First-principles data

Compound; Space group; Functional; Maximum atomic magnetic moment μ_max [Bohr magnetons]; Volume magnetization μ0M [T]; Ferromagnetic stabilization energy relative to the lowest competing magnetic order [meV per magnetic atom]
Cs2TlVF6; Fm-3m, No. 225; r²SCAN+U; 1.54; 0.12; 0.0